Calculated properties

PBE+D3(BJ) gives the rhombohedral GaAl₄P₅(112̄0) surface [#160] (3.9 Å slab) (remark: doubtful: it includes the strain energy of another functional's geometry) a surface energy of 0.9 J/m².